First-principles data

Task: estimate the DFT-PBE result for a Ca$_3$BN$_3$(110) slab (space group P4/mmm) (10.1 Å slab).
Answer: mean NN distance 1.895 Å, extent of the slab's atomic coordinates along the surface normal 7.597 Å and shortest nearest-neighbor distance 1.355 Å

Q: What does DFT-PBE give for the (100) surface of YInN2 (space group P4/nmm) (5.2 Å film)?
A: The mean NN distance is 2.273 Å, the extent of the slab's atomic coordinates along the surface normal is 3.281 Å and the shortest nearest-neighbor distance is 2.238 Å.

Task: estimate the PBE+D3(BJ) result for substitutional Sb on the As site (Sb$_{\mathrm{As}}$) (site 3 of 8) in As$_4$P (space group Cm) (1 in every 24 substituted).
Answer: density of states N(E) averaged over approximately E$_F$ ± 0.4 eV 0.150 states/eV per atom

Q: What does DFT-PBEsol give for a rock-salt YN(001) slab (9.7 Å slab)?
A: The mean NN distance is 2.330 Å, the extent of the slab's atomic coordinates along the surface normal is 7.164 Å and the shortest nearest-neighbor distance is 2.322 Å.

Task: estimate the DFT (LDA) result for a 2D slab of Ta$_3$CrTe$_3$Se$_5$.
Answer: work function Φ 4.98 eV

Q: What does DFT-PBE give for a face-centered cubic Cu(111) slab (6.3 Å slab)?
A: The extent of the slab's atomic coordinates along the surface normal is 4.151 Å.

Q: What does PBE0@PBE give for a 2D slab of ordered GaTe$_{0.25}$Se$_{0.5}$S$_{0.25}$ (space group P2/m) (layer count 2)?
A: The calculated minimum direct band gap is 2.784 eV.

Task: estimate the PBE+D3 result for the (100) surface of InGa2Al2Sb5 (space group Imm2) (6.7 Å film).
Answer: CBM depth below vacuum 4.52 eV

Q: What does DFT-PBEsol give for a neutral Se-on-As antisite in a sheet of As2Se3 (30-atom cell) (remark: doubtful)?
A: The CBM depth below vacuum is 4.56 eV.

Task: estimate the DFT-PBE result for the (11-20) surface of InBi (space group P63/mmc) (4.3 Å film).
Answer: mean NN distance 3.142 Å, extent of the slab's atomic coordinates along the surface normal 3.170 Å and shortest nearest-neighbor distance 3.142 Å

Task: estimate the DFT (LDA) result for ordered FeTe$_{1.5}$Se$_{0.5}$ (space group Pm).
Answer: density of states N(E) averaged over approximately E$_F$ ± 0.4 eV 0.354 states/eV per atom and mixing energy relative to FeTe$_2$ and FeSe$_2$ in the Pnnm structure 37.20 meV atom⁻¹

Task: estimate the DFT-PBEsol result for the neutral Te vacancy (V$_{\mathrm{Te}}$) in alpha-TeO$_2$ (supercell of 24 atoms).
Answer: average outward movement of the atoms coordinating the defect site 0.318 Å and max. displacement of host atoms 0.986 Å

Q: What does LAK give for rock-salt GeC (space group Fm-3m)?
A: The density of states N(E) averaged over approximately E$_F$ ± 0.4 eV is 0.314 states/eV per atom.

Q: What does DFT-PBE give for a (001) slab of CrO$_2$ (~7 Å thick, outermost O replaced by S)?
A: The work function Φ is 5.40 eV.

Q: What does PBE+D3(BJ) give for a MgZn$_5$O$_6$(100) slab (space group C2) (14.5 Å slab)?
A: The calculated minimum direct band gap is 1.328 eV.

Q: What does DFT-PBEsol give for Hf2SnSiO8 (space group I-4m2)?
A: The lattice parameter along the a axis is 6.681 Å, the unit cell dimension c is 6.361 Å, the crystal density is 7.390 g/cc, the mean NN distance is 1.839 Å and the mean bond length at the Hf site for 4-fold coordination is 2.112 Å.

Task: estimate the DFT-PBE result for the (001) surface of rock-salt ZrN (space group Fm-3m) (15.9 Å film) (remark: doubtful: it includes the strain energy of another functional's geometry).
Answer: surface energy 1.36 J m⁻²

Task: estimate the HSE06@PBE result for a 2D slab of ordered Hf$_{0.5}$Zr$_{0.5}$S$_2$ (space group C2/m) (layer count 2).
Answer: calculated minimum direct band gap 2.155 eV

Q: What does DFT-HSE06 give for substitutional Si on the Ge site (Si$_{\mathrm{Ge}}$) in MgGeP$_2$ (space group Pna2$_1$) (1 in every 8 substituted)?
A: The calculated maximum gap around the Fermi energy is 2.178 eV and the calculated ε(lowest unoccupied) − ε(highest occupied) is 2.178 eV.
When undoped MgGeP2 (sphalerite, F-43m) is measured, the band gap is 2.0 eV.

Q: What does DFT-r2SCAN give for a neutral H interstitial (H$_{\mathrm{i}}$) in HfTi$_5$N$_6$ (space group C2/m) (relative to the pure elements, supercell of 24 atoms) (remark: doubtful: it includes the strain energy of another functional's geometry)?
A: The defect formation enthalpy ΔH$_f$ is 2.21 eV.

Q: What does DFT-PBE give for a ZnSnO$_3$(001) slab (space group C2/m) (15.1 Å slab)?
A: The CBM depth below vacuum is 5.78 eV.

Task: estimate the DFT-r2SCAN result for an Ag$_2$GaSn(11$\bar{2}$0) slab (space group P$\bar{6}$m2) (8.1 Å slab).
Answer: work function Φ 4.23 eV

Q: What does vdW-DF give for the (110) surface of tetragonal zircon BiVO4 (space group I41/amd) (10.5 Å film)?
A: The VBM depth below vacuum is 7.57 eV.

Task: estimate the PBE+D3(BJ) result for Sb substituting for Ta in MoTaSe2S2 (space group P-6m2) (11.1% Sb).
Answer: lattice parameter along the a axis 3.295 Å, unit cell dimension c 12.39 Å, average nearest-neighbor distance at the 6-coordinate dopant site 2.691 Å and relative change in volume per atom 0.819 %